Simulation summary

B1WC predicts that orthorhombic Cs2MgSi in No. 63 has a calculated band gap of 0.95 eV.

DFT-PBEsol predicts that the (100) surface of CaFePN in P4/nmm (7.3 Å film) has a mean distance to the nearest neighbour of 1.932 Å, a distance between the film's outermost nuclei of 5.485 Å and a shortest distance between two atoms of 1.611 Å.

DFT-PBEsol predicts that a (110)-oriented surface of tetragonal Nb2WCrC2 in No. 99 (8.9 Å film) has a density of states within about 0.2 eV of the Fermi level of 0.719 states/eV per atom.

DFT-r2SCAN predicts that a (001)-oriented surface of monoclinic HfTa6Mo2 in No. 12 (9.4 Å film) has a mean distance to the nearest neighbour of 2.705 Å, a distance between the film's outermost nuclei of 7.857 Å and a shortest distance between two atoms of 2.569 Å.